First-principles data

Q: What does EAM (force field) give for Al2Cu4Ni (R3m, no. 160) ((0001) in-plane biaxial strain of +0.75%) (remark: doubtful: it relaxed to a cell whose proportions differ from the given one's by over 8%)?
A: The energy relative to the unstrained cell is 0.606 meV/atom and the mean in-plane stress, positive in tension is 0.976 GPa.

Task: estimate the SevenNet-l3i5 (machine-learned potential) result for ordered Cd0.5Zn0.5O (P3m1, no. 156) ((0001) biaxial strain, ε_∥ = -1.5%, ε_⊥ = 0).
Answer: energy relative to the unstrained cell 4.738 meV/atom and mean in-plane stress, positive in tension -3.554 GPa

Q: What does SevenNet-l3i5 (machine-learned potential) give for MoTiCN (P3m1, no. 156) (-0.5% [0001] uniaxial strain)?
A: The energy relative to the unstrained cell is 0.395 meV/atom and the uniaxial stress, positive in tension is -2.429 GPa.

Q: What does PET-MAD-S 1.6 (machine-learned potential) give for TiGa2O5 (C2/c, no. 15) (+1.6% strain along [010], no Poisson relaxation)?
A: The energy relative to the unstrained cell is 2.788 meV/atom and the uniaxial stress, positive in tension is 5.498 GPa.

Task: estimate the PET-MAD-S 1.6 (machine-learned potential) result for Al4Bi2O9 (Pbam, no. 55) ((001) in-plane biaxial strain of +2%).
Answer: energy relative to the unstrained cell 6.844 meV/atom and mean in-plane stress, positive in tension 4.468 GPa

Q: What does GFN1-xTB (tight binding) give for SnGeSi4N8 (Pm) (-3% biaxial strain in the (001) plane, other dimensions held)?
A: The energy relative to the unstrained cell is 24.75 meV/atom and the mean in-plane stress, positive in tension is -11.86 GPa.

Q: What does MACE-MPA-0+D3(BJ) (machine-learned potential) give for ordered MoS1.5Te0.5 (P-6m2, no. 187) ((0001) in-plane biaxial strain of -1%)?
A: The energy relative to the unstrained cell is 3.273 meV/atom and the mean in-plane stress, positive in tension is -2.844 GPa.

Task: estimate the MEAM (force field) result for Mn2CoNi (Pmmm) (-1% biaxial strain in the (001) plane).
Answer: energy relative to the unstrained cell 1.964 meV/atom and mean in-plane stress, positive in tension -2.731 GPa

Q: What does r²SCAN give for ordered Ba0.5Sr0.5HfO3 (Fm-3m, no. 225) ((001) in-plane biaxial strain of -3.6%) (remark: doubtful)?
A: The energy relative to the unstrained cell is 53.19 meV/atom.

Q: What does PBEsol give for hexagonal InN ((0001) biaxial strain, ε_∥ = +3%, ε_⊥ = 0)?
A: The energy relative to the unstrained cell is 24.97 meV/atom and the mean in-plane stress, positive in tension is 8.476 GPa.

Q: What does PET-MAD-S 1.6 (machine-learned potential) give for dhcp Al (P63/mmc) (+1.5% shear strain between [1-100] and [11-20])?
A: The energy relative to the unstrained cell is 0.351 meV/atom and the shear stress is 0.498 GPa.

Q: What does rigid-ion Morse (force field) give for rutile GeO2 ((001) biaxial strain, ε_∥ = +1%, ε_⊥ = 0)?
A: The energy relative to the unstrained cell is 3.479 meV/atom and the mean in-plane stress, positive in tension is 5.738 GPa.